First-principles data

- ZrO2 in the antipolar Pbca structure, dual-substituted on the cation sublattice with 6.25% La and 6.25% V, stress-free, one quasi-random Zr28La2V2O64 cell: r²SCAN (remark: not checked against measurements) ΔE relative to the monoclinic phase 49.5 meV per formula unit
- ZrO2 in the antipolar Pbca structure, dual-substituted on the cation sublattice with 6.25% Ga and 6.25% V, stress-free, one quasi-random Zr28Ga2V2O64 cell: r²SCAN+rVV10 (remark: not checked against measurements) ΔE relative to the monoclinic phase 43.7 meV per formula unit
- tetragonal (P42/nmc) HfO2 co-doped with 9.38 at.% Y and 9.38 at.% P (cation basis), stress-free, one quasi-random Hf26Y3P3O64 cell: r²SCAN+rVV10 (remark: this method missed its lab check; the tetragonal cell is distorted, and is tetragonal only on average) ΔE relative to the monoclinic phase -71.9 meV per formula unit
- tetragonal (P42/nmc) ZrO2 co-doped with 6.25 at.% Si and 6.25 at.% Ti (cation basis), stress-free, one quasi-random Zr28Si2Ti2O64 cell: r²SCAN (remark: the same calculation in r2SCAN+rVV10 missed its lab check; the monoclinic phase is strongly distorted) ΔE relative to the monoclinic phase 0.8 meV per formula unit